trigonal LaAgP₂Se₆ in #163
functional: HSE06
calculated Eg^dir: 2.39 eV
calculated SOC-corrected band gap: 2.25 eV

orthorhombic thorium cobalt carbide (ThCoC₂) in #38
functional: r²SCAN
N(EF): 0.48 per eV per atom

orthorhombic Ce-Gd-Pt-Pb compound Ce₂GdPt₃Pb₃ in #38
functional: r²SCAN
Drude plasma frequency: 2.21 eV
r.m.s. Fermi speed: 3.43 ×10⁵ m/s
ρ0 × λ: 37.0 ×10⁻¹⁶ Ω m²
ωp,min: 1.68 eV
plasma frequency along the direction where it is highest: 2.94 eV
ρ × λ (best axis): 21.2 ×10⁻¹⁶ Ω m²

orthorhombic Ca-Ag compound CaAg in #63
functional: r²SCAN
N(EF): 0.62 per eV per atom

orthorhombic Ba-Ir-Ga compound Ba₃Ir₂Ga₃ in #63
functional: r²SCAN
minimum iridium–gallium bond distance d_min: 2.52 Å
minimum barium–gallium bond distance d_min: 3.28 Å
minimum barium–iridium bond distance d_min: 3.33 Å

(C4H4N2)(C6H2O2F4) in P-1
functional: r2SCAN+rVV10 shifted to the HSE06 gap
direct absorption onset at α = 1 μm⁻¹: 3.21 eV
calculated optical absorption onset relative to Eg: 0.36 eV
direct absorption onset at α = 10 μm⁻¹: 5.31 eV
α_dir(589 nm): 0.00 per μm
ideal solar cell efficiency η (thickness L = 0.5 μm, direct absorption): 1.1 %

triclinic C₉H₉NNaO₇PS in #2
functional: r2SCAN+rVV10
mh at 2° to [100]: 0.98 m₀
effective mass of holes at an angle of 11° to [011]: 10 m₀

orthorhombic ordered Ba₀.₅Ca₁.₅Ge in #26
functional: r²SCAN
B0: 34 GPa

Ba6ZnMn2Cl6F12 in P-3
functional: r2SCAN+U
Mn magnetic moment: 4.26 Bohr magnetons

Tl3Mn2ZrTe6 in C2/m
functional: HSE06
calculated VBM–CBM gap: 0.0 eV

hexagonal Ta-Pt compound TaPt₃ in #194
functional: r²SCAN
σ_abs/V for a small spherical nanoparticle in water at λ = 400–700 nm: 7.4 μm²/μm³
σ_abs/V for a small spherical nanoparticle in water at λ = 700–1350 nm: 2.9 μm²/μm³

trigonal zirconium ruthenium iodide (ZrRuI₆) in #157
functional: r2SCAN+rVV10
E(VB) − E(VB−1): 0.00 eV

hexagonal hafnium zirconium manganese telluride (Hf₃Zr₃MnTe₂) in #189
functional: r²SCAN
remark: metallic, and in good metals electrons carry most of the heat
bulk-to-shear modulus ratio: 2.04
longitudinal acoustic velocity: 4.42 km/s
sound velocity vT (shear mode): 2.40 km/s
Debye-averaged speed of sound: 2.68 km/s
θD: 289 K
κph,min: 0.67 W/(m·K)

triclinic Co₂P₃O₁₀ in #2
functional: r2SCAN+U
B0: 46 GPa

monoclinic cesium vanadium chloride (Cs₃VCl₆) in #14
functional: r2SCAN+U+rVV10
⟨V_Bader⟩(Cs): 38.9 Å3
⟨V_Bader⟩(V): 9.3 Å3
⟨V_Bader⟩(Cl): 34.0 Å3

orthorhombic scandium oxide (Sc₆O) in #62
functional: r²SCAN
elastic modulus c11: 154 GPa
elastic modulus c12: 25.3 GPa
elastic modulus c13: 33.7 GPa
elastic modulus c22: 127 GPa
elastic modulus c23: 60.8 GPa
elastic modulus c33: 123 GPa

monoclinic vanadium selenide (V₇Se₁₂) in #12
functional: r2SCAN+rVV10
V 3d PDOS per atom integrated over occupied states: 3.8
mean energy of the filled vanadium 3d states measured from the Fermi level: -2.05 eV
Se 4p PDOS per atom integrated over occupied states: 4.4
mean energy of the filled selenium 4p states measured from the Fermi level: -3.33 eV

ErPS in Pnma
functional: HSE06
remark: 4f levels left out
calculated VBM–CBM gap: 0.7 eV

hexagonal Ti₄PN₂S in #187
functional: r²SCAN
remark: metallic, and in good metals electrons carry most of the heat
electronic thermal conductivity κe at room temperature estimated using the Wiedemann-Franz law: 30 W/(m·K)
bulk-to-shear modulus ratio: 1.48
longitudinal acoustic velocity: 8.87 km/s
sound velocity vT (shear mode): 5.29 km/s
Debye-averaged speed of sound: 5.85 km/s
θD: 758 K
κph,min: 2.0 W/(m·K)

Hf2Ta2Al3 in P6/mmm
functional: r²SCAN
R at λ = 450 nm: 60 %
R at λ = 550 nm: 62 %
R at λ = 633 nm: 62 %
R at λ = 650 nm: 63 %

orthorhombic V-Ga-Sn compound V₆GaSn in #38
functional: r²SCAN
ΔEf: -0.2 eV atom⁻¹

monoclinic C₁₂H₁₆Cl₂CuN₈ in #15
functional: r2SCAN+rVV10
Vzz(Cu): -8.00 ×10²¹ V/m²
EFG asymmetry (Cu): 0.05
Cu NQCC (absolute value): 42.6 MHz
Cu NQR frequency ν_NQR (highest line): 21.3 MHz
Vzz(Cl): -1.80 ×10²¹ V/m²
EFG asymmetry (Cl): 0.33

monoclinic C₁₄H₁₂N₂O₆Zn in #15
functional: r2SCAN+rVV10
Vzz(N): -10.8 ×10²¹ V/m²
EFG asymmetry (N): 0.37
N NQCC (absolute value): 5.36 MHz
N NQR frequency ν_NQR (highest line): 4.51 MHz
Vzz(Zn): 8.05 ×10²¹ V/m²
EFG asymmetry (Zn): 0.06

orthorhombic lanthanum bismuth selenide (La₃Bi₂Se) in #71
functional: r2SCAN+rVV10
σ_abs/V for a small spherical nanoparticle in water at λ = 400–700 nm: 11 μm²/μm³
σ_abs/V for a small spherical nanoparticle in water at λ = 700–1350 nm: 5.0 μm²/μm³

rhombohedral In₆GeBr₈ in #148
functional: r2SCAN+rVV10
Br 4p PDOS per atom integrated over occupied states: 5.3
occupied Br 4p band centre relative to the VBM: -2.55 eV

monoclinic Ba₂Sr₃CaMg₂Si₄O₁₆ in #6
functional: r²SCAN
calculated VBM–CBM gap: 5.8 eV

hexagonal samarium magnesium aluminum sulfide (Sm₃MgAlS₇) in #173
functional: r2SCAN shifted to the HSE06 gap
remark: 4f levels left out
direct absorption onset at α = 1 μm⁻¹: 3.85 eV
calculated optical absorption onset relative to Eg: 0.39 eV
direct absorption onset at α = 10 μm⁻¹: 4.05 eV
α_dir(589 nm): 0.00 per μm
ideal solar cell efficiency η (thickness L = 0.5 μm, direct absorption): 0.2 %

orthorhombic CuHgSI in #33
functional: r2SCAN+rVV10
⟨V_Bader⟩(Cu): 14.8 Å3
⟨V_Bader⟩(Hg): 25.6 Å3
⟨V_Bader⟩(S): 22.8 Å3
⟨V_Bader⟩(I): 40.0 Å3

orthorhombic Ti-Zn-In compound Ti₃Zn₂In₂ in #65
functional: r²SCAN
N(EF): 0.47 per eV per atom

monoclinic KNaCuP₂O₇ in #14
functional: r²SCAN
elastic modulus c46: 1.4 GPa

orthorhombic Zr-Co-In compound Zr₃Co₂In₂ in #65
functional: r²SCAN
mean atomic volume: 19 Å^3/atom

Ag4AsSe3 in Cc
functional: r²SCAN
Se 4p PDOS per atom integrated over occupied states: 4.6
mean energy of the filled selenium 4p states measured from the Fermi level: -3.48 eV